Calculated properties

Pb3HfTi2O9 in Cmmm, no. 65, at 6 GPa by r²SCAN -> hole mass (harmonic mean over directions) 0.472 m_e
SiO2 in Fddd, no. 70, -0.5% biaxial strain in the (001) plane by r²SCAN -> hole mass (harmonic mean over directions) 2.434 m_e
TiCl4 in P2/c by PBE (remark: doubtful) -> hole mass (harmonic mean over directions) 2.207 m_e
NaNbO3 in R3c, +0.75% uniaxial strain along [0001] by PBE (remark: doubtful) -> hole mass (harmonic mean over directions) 2.845 m_e
Sc2In3BN6 in Cm, no. 8 by PBE -> hole mass (harmonic mean over directions) 0.697 m_e
MgZnW2O8 in P2 by PBE -> hole mass (harmonic mean over directions) 2.411 m_e
HgMg4Te5 in I-4, no. 82 by r²SCAN -> hole mass (harmonic mean over directions) 0.404 m_e
GeBiSbTe4, sheet by PBE (remark: doubtful) -> hole mass (harmonic mean over directions) 0.634 m_e
In2SeS in Pmn2_1, no. 31, -0.8% biaxial strain in the (001) plane by PBE+D3 -> hole mass (harmonic mean over directions) 0.490 m_e
Hf2S3Se in P3m1, at 4 GPa by PBE+D3(BJ) (remark: doubtful: the gap is so narrow that the bands may be inverted) -> hole mass (harmonic mean over directions) 0.397 m_e
Ga4AlPAs4 in Cm, no. 8, +0.75% biaxial strain in the (001) plane by PBEsol -> hole mass (harmonic mean over directions) 0.128 m_e, energy relative to the unstrained cell 1.051 meV/atom, mean in-plane stress, positive in tension 1.004 GPa
HgZnS2 in P3m1, no. 156 by PBEsol -> hole mass (harmonic mean over directions) 0.172 m_e, shear modulus (Hill average) 22.32 GPa, Young's modulus (Hill average) 60.22 GPa, elastic constant C11 91.07 GPa, elastic constant C12 50.78 GPa
Mg2ZrSnO6 in P4/mmm, no. 123 by WC (remark: doubtful) -> hole mass (harmonic mean over directions) 1.669 m_e
W2Mo2STe7 in Pm, no. 6, +1% uniaxial strain along [100] by LDA -> hole mass (harmonic mean over directions) 2.256 m_e
rhombohedral perovskite KNbO3, +1% biaxial strain in the (0001) plane by SCAN (remark: doubtful) -> hole mass (harmonic mean over directions) 1.659 m_e
Ge5SnN8 in Pm, no. 6, -0.5% biaxial strain in the (100) plane by r²SCAN (remark: doubtful) -> hole mass (harmonic mean over directions) 4.505 m_e
Sc3C2F in P-3m1, no. 164 by TASK (remark: doubtful) -> hole mass (harmonic mean over directions) 0.956 m_e
spinel Y2CdS4 in Fd-3m, +1.5% biaxial strain in the (001) plane by PBEsol -> hole mass (harmonic mean over directions) 0.536 m_e, energy relative to the unstrained cell 2.485 meV/atom, mean in-plane stress, positive in tension 1.080 GPa
Sn2SiGeO8 in Pmmm, no. 47, -0.5% biaxial strain in the (001) plane by PBEsol -> hole mass (harmonic mean over directions) 1.695 m_e, energy relative to the unstrained cell 1.085 meV/atom, mean in-plane stress, positive in tension -3.078 GPa
In2Al3P3As2 in R3m, no. 160, +0.8% biaxial strain in the (0001) plane by SCAN -> hole mass (harmonic mean over directions) 0.268 m_e
Pb2HfTiO6 in Pmm2, no. 25 by WC (remark: doubtful) -> hole mass (harmonic mean over directions) 0.499 m_e
C3Si2 in R3m, no. 160 by r²SCAN -> hole mass (harmonic mean over directions) 0.601 m_e
Sc4InN5 in R-3m, no. 166, +3% biaxial strain in the (0001) plane by r²SCAN -> hole mass (harmonic mean over directions) 0.629 m_e, mean in-plane stress, positive in tension 12.87 GPa
cubic NaTaO3, +3% biaxial strain in the (001) plane by r²SCAN (remark: doubtful) -> hole mass (harmonic mean over directions) 1.671 m_e
α-NaS in P-62m, +0.8% biaxial strain in the (0001) plane by PBE+D3(BJ) -> hole mass (harmonic mean over directions) 1.086 m_e
Ba2HgB2O6 in R-3m, no. 166, at 5 GPa by PBE (remark: doubtful) -> hole mass (harmonic mean over directions) 1.349 m_e
Be2ZnH6 in C222, no. 21 by mBJ (remark: doubtful) -> hole mass (harmonic mean over directions) 2.574 m_e
SrPbSbI in R3m by rev-vdW-DF2 -> hole mass (harmonic mean over directions) 0.522 m_e
tetragonal PbTiO3 in P4mm, no. 99, +1% biaxial strain in the (110) plane by mBJ -> hole mass (harmonic mean over directions) 0.604 m_e
Ba2ScTaO6 in P4/mmm, no. 123, -1.2% biaxial strain in the (001) plane by r²SCAN (remark: doubtful) -> hole mass (harmonic mean over directions) 1.634 m_e
defect chalcopyrite CdGa2Se4, -2% biaxial strain in the (001) plane by rSCAN -> hole mass (harmonic mean over directions) 0.339 m_e
HfGeO4 in I-4m2, no. 119, on the lattice of HfTiO4 by PBEsol (remark: doubtful) -> hole mass (harmonic mean over directions) 3.659 m_e